DFT results

1. scandium tantalate (space group No. 119), temperature: 300: DFT (r2SCAN) r2SCAN BTE 4ph share of heat-carrying phonon scattering at T = 300 K 10 %, Λ at κ_cum/κL = 0.5 (r2SCAN phonon BTE, 300 K) 32.0 nm
2. K2NiC2 (space group No. 164): r2SCAN+rVV10 average volume per atom 22 Å³/atom
3. LiSrP (space group No. 187): DFT (r2SCAN) magnetization M 0.0 Bohr magnetons per atom
4. LuCrSeS (space group Cm): DFT (r2SCAN) average volume per atom 23 Å³/atom
5. Ca2RhPdH6 (space group Fm-3m): DFT (r2SCAN) magnetization M 0.0 Bohr magnetons per atom
6. Na2Mg2Br3Cl3 (space group No. 146): a switching path (energies and Berry phases in r2SCAN) ideal polarisation reversal field 12.9 MV/cm
7. Cd2P2Se6 (space group R-3): r2SCAN+rVV10 maximum zone-center phonon frequency without the nonanalytic correction 461 cm^-1, strongest Raman mode frequency 218 cm^-1, Raman efficiency of the most intense line above 50 cm⁻¹ 3352.9 10⁻⁹ per cm and steradian, total Raman scattering efficiency above 50 cm⁻¹ (excluding LO modes) 9474.7 10⁻⁹ per cm and steradian, integrated intensity of the strongest Raman peak relative to the total above 50 cm⁻¹ (LO modes excluded) 35 %
8. aphthitalite (tripotassium sodium disulfate): DFT (r2SCAN) magnetization M 0.0 Bohr magnetons per atom
9. thallium bismuth telluride (space group No. 166): r2SCAN, of the electrons alone birefringence Δn 0.279, optical index n 4.804
10. Pd2AgH2 (space group P-3m1): isotropic Eliashberg theory in r2SCAN superconducting critical temperature Tc from the isotropic Eliashberg equations 1.1 K
11. CaPbSn (space group Cmcm): DFT (r2SCAN) average volume per atom 29 Å³/atom
12. YRuGeSb (space group No. 71): DFT (r2SCAN) magnetization M 0.0 Bohr magnetons per atom
13. K2BeTiO4 (space group No. 82): DFT (r2SCAN) magnetization M 0.0 Bohr magnetons per atom
14. Sc2PtAg (space group Fm-3m), wavelength: 633, thickness: 10: PBEsol, for the best-conducting or the mean polarisation (remark: above a zero of ε1 at 2.26 eV that is too damped to count) energy ħω_pl of the lowest plasma resonance (highest-conductivity or mean polarisation) 11.70 eV
15. AcB2C2 (space group No. 127): PET-OMat isochore slope dP/dT at 300 K computed with a machine-learned force field 2.16 MPa/K
16. Bi3TeBr7 (space group No. 164): HSE06+D3 heat of formation -0.7 eV per atom